compound; space group; system; theory; remark; result
freestanding (111)-oriented ZrO2 thin film 2 cation layers thick, cut from the ferroelectric orthorhombic Pca2_1 phase; -; without surface passivation, polar axis along [001]; r2SCAN+rVV10; not checked against measurements; "relative polar displacement (film center/bulk, along P_bulk) 48 %; magnitude of the in-plane cation–anion polar displacement at the film center 0.183 Å; mid-film polar displacement δz (cations relative to anions, z toward the positive face) 0.006 Å"
clean NiSi(010) (Pnma setting, b the shortest axis); -; Cl atom (bonded to Si of the surface) of reacted PCl3 (split into Cl2P (on Ni and Si) and Cl (on Si)), adsorbed at an areal density of 0.89/nm²; r2SCAN+rVV10; "the thin slab distorts; the surface is metastable, as it has a lower form; other products may be lower"; "Cl(adsorbate)-Si(surface) bond distance 2.09 Å; z coordinate relative to the highest non-hydrogen atom of the slab without adsorbate 2.0 Å"
monoclinic gallium oxide; -; substitutional Ni on the Ga site, at the Ga site with 6 O neighbors (average distance 2.00 Å), spin moment 1 μB in the 0 charge state and 2 μB in the -1 charge state; DFT-r2SCAN; "the host also self-traps holes; such barriers missed their lab check, and real ones can be far lower"; Marcus activation energy for hole capture by the defect in charge state -1 0.05 eV
β-Si3N4(0001) with OH and NH coverages of 6.0 and 6.0 nm⁻²; -; etch step (*N)2(*NH)Si(OH) + H2O(g) → (*N)(*NH)Si(OH)2 + *NH (H2O breaking the Si-N back bond (to *N)), 1.50 nm² surface cell; RPBE//r2SCAN+rVV10; "not checked against measurements; the surface is metastable, as it has a lower form"; "pre-reaction adsorption energy (negative = favorable) -0.23 eV; energy change on forming the product from the separated reactants 1.38 eV; ΔE_rxn (separated reactants → product, best site found) 0.43 eV"
GeBr + O channel of gas-phase GeOBr dissociation; -; -; CCSD(T)//ωB97X-D3(BJ); not checked against measurements; BDE at 0 K 4.11 eV
alpha-alumina; R-3c; substitutional Sb on the Al site, overall spin moment 0 μB when the defect charge is +2, 1 μB when it is +1; HISS; "one charge is never the lowest (negative U); from an extrapolated curve; such barriers missed their lab check, and real ones can be far lower"; classical thermal barrier for electron capture from the 1D configuration-coordinate model, starting charge state +2 0.57 eV
fourth transition state in the aqueous cleavage of the Si-O bond of SiF3-OB(OH)3⁻ (a cluster model of borosilicate glass) by OH⁻; -; "3 further explicit waters, etchant at 1 mol/L, associative path; at this point: Si-O breaks"; ωB97M-V/SMD//B3LYP-D4; continuum solvation is poor at so high a charge; "Wiberg index of the scissile Si–O bond to the leaving group 0.14; IAO charge on the central Si atom 1.96 e; IAO atomic charge on the departing O atom -0.79 e"
interstitial O in a-InGaZnO4 at a reduced density of 5.24 g/cm³; -; charge -1, with O bonded to Ga at 1.86 Å, Zn at 2.12 Å, Ga at 2.15 Å; DFT-r2SCAN; "a learned potential made the glass; a lower form of another sort isn't counted"; AIM charge q(O) of that atom -1.04 e
α-cristobalite SiO2(101) with single silanols (one OH per surface Si) at 4.9 per nm²; -; "reaction O-Hf(NEtMe)3* + Me2NNH2 → O-Hf(NEtMe)2(NHNMe2)* + HNEtMe (co-reactant's ligand exchange; following O-H* + Hf(NEtMe)4 → O-Hf(NEtMe)3* + HNEtMe; the grafted Hf is bonded to one O and one OH of the surface), 1.63 nm² surface cell"; ωB97M-V//r2SCAN+rVV10; not checked against measurements; "adsorption energy prior to reaction, negative for binding -1.01 eV; E(separated products) − E(separated reactants) -0.20 eV; reaction energy at the most stable site found, from separated reactants to separated products -0.42 eV; energy of reaction from isolated reactants to adsorbed products, before any product desorbs -0.48 eV; energy needed to release the adsorbed product into the gas phase 0.28 eV"
orthorhombic Hf5Rh2In4; Pbam; r2SCAN-optimized geometry with lattice parameters c < a < b; DFT-PBEsol; -; specific Sharvin conductance, (111) plane 0.337 ×10¹⁵ S/m²
the gas-phase ion-pair formation e⁻ + RuCpEt(CO) → RuEt(CO)⁺ (rearranged) + Cp⁻ + e⁻; -; -; PBE0-D3(BJ)//ωB97X-D3(BJ); "not checked against measurements; a ground state's spin is unsure"; 0 K thermochemical threshold energy 9.31 eV
gas-phase ion-pair formation e⁻ + SiMe3(NC4H8) → SiMe3⁻ + NC4H8⁺ (rearranged) + e⁻; -; ligand: pyrrolidino; CCSD(T)//ωB97X-D3(BJ); not checked against measurements; 0 K thermochemical threshold energy 8.42 eV